Simulation summary

amorphous InGaZnO4 of low density (4.75 g/cm³), O atom (bonded to 1 In, 1 Ga and 1 Zn; 3.75 Å from the defect) at interstitial H (charge -1; as H on metal; nearest metals Ga at 1.7 Å, Zn at 1.7 Å, Zn at 3.4 Å, In at 3.6 Å and Zn at 3.6 Å) | r2SCAN meta-GGA (remark: not checked against measurements; a learned potential made the glass; usually not the lowest form at this charge; without the cell's charged background, about 0.2 eV higher per unit of positive charge; with the core hole its sign may differ) | initial-state O 1s binding-energy shift (relative to its element's mean in the defect-free film): 0.32 eV | initial-state O 1s binding-energy shift (relative to the same atom without the defect): -0.05 eV